{"formula": "reaction SiCH₃* + H* → CH₄* + Si* on Si-terminated NiSi₂(111)", "xc": "rev-vdW-DF2", "remark": "this method missed its lab check", "Ea relative to separately adsorbed reactants [eV]": 1.83}
{"formula": "AlH(CH₃)₂I* + TiI₃* -> Ti(CH₃)I₃* + AlH(CH₃)I* on Al-terminated Al₃Ti (110)", "xc": "r2SCAN+rVV10//rev-vdW-DF2", "remark": "the same calculation in rev-vdW-DF2 missed its lab check; a bond is so stretched that an adsorbate may be little more than its pieces; may include the slab's own magnetism", "Ea relative to separately adsorbed reactants [eV]": 0.50}
{"formula": "*MoO₂Cl₂ + *Si → *MoO₂Cl + *SiCl on Mo(110)", "xc": "r2SCAN+rVV10//rev-vdW-DF2", "remark": "the same calculation in rev-vdW-DF2 missed its lab check; only an estimate, as no saddle converged", "Ea relative to separately adsorbed reactants [eV]": 1.58}
{"formula": "reaction of adsorbed Ta(CH₃)F₄ with adsorbed H to form adsorbed TaF₄ and adsorbed CH₄ on the Al-terminated (110) facet of Al₃Ta", "xc": "RPBE//rev-vdW-DF2", "remark": "a lower minimum lies just before the saddle", "Ea relative to separately adsorbed reactants [eV]": 0.28}
{"formula": "the reaction Ni(EtCp)* + O* → Ni* + cyclo[C(CH2CH3)(O)CHCHCHCH]* on Ni(111)", "xc": "r2SCAN+rVV10//rev-vdW-DF2", "remark": "the same calculation in rev-vdW-DF2 missed its lab check; close to its periodic image, so may depend on the cell's size; DFT didn't follow the whole path", "Ea relative to separately adsorbed reactants [eV]": 1.87}
{"formula": "reaction Al(C₂H₅)₂* + IrCl(CO)₃* → Al(C₂H₅)₂Cl* + Ir(CO)₃* on the Al/Ir-terminated IrAl(110) surface", "xc": "r2SCAN+rVV10//rev-vdW-DF2", "remark": "the same calculation in rev-vdW-DF2 missed its lab check; only an estimate, as no saddle converged", "Ea relative to separately adsorbed reactants [eV]": 0.31}
{"formula": "reaction N(CH3)2* + N2H4* → HN(CH3)2* + NH2NH* on N-terminated ε-TaN(10-11)", "xc": "rev-vdW-DF2", "remark": "this method missed its lab check", "Ea relative to separately adsorbed reactants [eV]": 0.34}
{"formula": "reaction Rh(CH2CHCHCH2)(Cp)* + H* → Rh(CH2CHCHCH2)* + CpH* on Rh(211)", "xc": "rev-vdW-DF2", "remark": "this method missed its lab check; the path may rise further; only an estimate, as no saddle converged", "Ea relative to separately adsorbed reactants [eV]": 2.02}
{"formula": "the reaction Ru(EtCp)2* + O* → Ru(EtCp)* + cyclo[C(CH2CH3)(O)CHCHCHCH]* on Ru(10-15)", "xc": "rev-vdW-DF2", "remark": "this method missed its lab check; a much lower path may exist; only an estimate, as no saddle converged", "Ea relative to separately adsorbed reactants [eV]": 1.53}
{"formula": "step in which adsorbed WO₂Cl₂ and adsorbed SiI₃ react to give adsorbed WO₂Cl and adsorbed SiClI₃ on Si-terminated tetragonal WSi₂(112)", "xc": "r2SCAN+rVV10//rev-vdW-DF2", "remark": "the same calculation in rev-vdW-DF2 missed its lab check; only an estimate, as no saddle converged; further bonds break past the saddle", "Ea relative to separately adsorbed reactants [eV]": 1.33}
{"formula": "the reaction Ir(MeCp)(chd)* + O* → Ir(cyclo[C(CH2)CHCHCHCH])(chd)* + OH* on Ir(111) precovered with 7.4 O per nm²", "case": "1.61 nm² cell, chd: 1,3-cyclohexadiene", "xc": "RPBE//rev-vdW-DF2", "remark": "an adsorbed state may be short-lived", "Ea relative to separately adsorbed reactants [eV]": 0.86}
{"formula": "reaction SiCH3* + H* → CH4* + Si* on Si-terminated tetragonal MoSi2(112) precovered with 14.5 O per nm²", "case": "1.24 nm² cell", "xc": "rev-vdW-DF2", "remark": "this method missed its lab check on clean surfaces' barriers; the surface itself rearranges; the layer rearranges into a higher form than its reference, and a lower one may exist; the layer has a lower arrangement that the search missed; may include a further rebuilding of the surface; a lower minimum lies just before the saddle", "Ea relative to separately adsorbed reactants [eV]": 1.86}